Computed values

Calculations on a complex of Al at the Ge position and Al at the Ge position in rutile germanium dioxide (charge -1, spin 1/2, about Cs symmetry, nucleus: O with 2 Ge at 1.86 to 1.87 Å and 1 Al at 1.87 Å, 2.65 Å from the atom with the most spin, mean of 2 alike) with HSE06 yield a spin-up minus spin-down p occupation in the atom's PAW sphere of 0.021 electrons.
Calculations on a Zn atom (bonded to 4 O; 3.10 Å from the defect) at two interstitial H from a split H2 (charge 0; as one H on metal and a hydroxyl; the metals nearest to either H are Zn at 1.6 Å, Zn at 1.7 Å, Zn at 2.5 Å, Zn at 2.5 Å and In at 2.7 Å) in amorphous In-Zn oxide (In:Zn = 1:3) with HSE06 on r²SCAN geometries (remark: such values missed their lab check; a learned potential made the glass; includes a lasting rearrangement of the glass) yield a ⁶⁷Zn quadrupole coupling constant (C_Q) of 16.4 MHz.
Calculations on the reaction Mg(C5H5)2(g) + NH2* → NH(MgC5H5)* + C5H6(g) (exchange with a surface group; the two bonds swap partners) at a surface Ga atom on Al₀.₂₅Ga₀.₇₅N (101̄0) surface, otherwise clean (co-adsorbed H on an adjacent N, slab supercell with 1.29 nm² surface area per side) with ωB97M-V//r²SCAN+rVV10 (remark: not checked against measurements; a higher saddle may lie on the way; crowded by its periodic images; one random arrangement of the alloy; the saddle covers only a later part of the step; the saddle covers only part of the step) yield a barrier for the back reaction of the adsorbed products of 0.78 eV.
Calculations on a Ga atom (bonded to 3 O at 1.86 to 1.91 Å and 1 N at 1.87 Å; bonded to the added N; 2.6 Å into the amorphous InGaZnO4 from the interface) at an O vacancy with added N (charge -1; 1.3 Å into the amorphous InGaZnO4 from the interface) in a stack of amorphous SiO2 on amorphous InGaZnO4 with r²SCAN ΔSCF on HSE06 geometries (remark: atoms' shifts narrowly missed their lab check; one small model of the interface) yield a Ga 2p binding energy shift relative to the average inside the defect-free amorphous InGaZnO₄ of -0.83 eV.
Calculations on Os at the Al position in wurtzite aluminum nitride (charge 0, spin 1/2, about Cs symmetry, nucleus: Os with 4 N at 2.00 to 2.14 Å, part of the defect and with the most spin) with r²SCAN on HSE06 geometries yield a local spin population from Voronoi analysis of 0.623 electrons.
With rev-vdW-DF2, we obtain for the decomposition of surface-bound HCOOH to surface-bound HCOO and H on Mo(321) with 7.2 coadsorbed Cl atoms per nm² (in-plane cell area 1.11 nm²) a TS O···H distance (bond cleavage) of 1.24 Å, an imaginary frequency of the transition state (magnitude, rigid slab) of 1117 cm⁻¹, a q_ads(TS), net Bader charge of -0.37 e and a change in forward activation energy on including zero-point energy of -0.14 eV.
Calculations on a complex of Al at the Si position and B at the Si position in hafnon (hafnium silicate) (charge -1, spin 1/2, about Cs symmetry, nucleus: O with 1 Al at 1.73 Å and 2 Hf at 2.04 to 2.15 Å, 2.77 Å from the atom with the most spin, mean of 2 alike) with r²SCAN on HSE06 geometries (remark: in a test radical the isotropic part was over 25% off the all-electron value) yield an isotropic hyperfine interaction with the oxygen-17 nucleus of -3.94 MHz and an axial component of the ¹⁷O hyperfine tensor, (A∥ − A_iso)/2 of -5.03 MHz.
Calculations on a Si atom (in C4H12NSi; bonded to N and 2 C, and to C of the surface) of reacted SiMe3(NMe2) (split into C4H12NSi (on C) and CH3 (on C)) on clean diamond(100) in the symmetric-dimer (2×1) structure (coverage 0.99 × 10¹⁴ cm⁻²) with HSE06 ΔSCF on r²SCAN+rVV10 geometries (remark: not checked against measurements; other products may be lower) yield a Si 2p3/2 core-level shift (CLS) referenced to Si with one N and 3 C neighbors in the free SiMe3(NMe2) molecule of 0.48 eV.